zinc-blende gallium monoarsenide, substitutional titanium on the gallium site (TiGa), neutral, 1 unpaired electron / r²SCAN + T-matrix and Boltzmann transport (remark: this method missed its lab check; leaves out scattering by the defect's spin or reorientation) / threshold defect concentration (10% decrease in lattice thermal conductivity κ$_{lat}$, 300 K): 1.4e+19 per cm³ / threshold defect concentration (50% decrease in lattice thermal conductivity κ$_{lat}$, 300 K): 2.3e+20 per cm³
bixbyite In2O3 (space group Ia-3), interstitial Na, charge +1, no free-carrier scattering / HSE06 (partly with r²SCAN force constants) + T-matrix and Boltzmann transport (remark: the same calculation in r2SCAN missed its lab check on dopants that give free carriers; the defect's scattering is probably a little low) / threshold defect concentration (10% decrease in lattice thermal conductivity κ$_{lat}$, 300 K): 1.2e+20 per cm³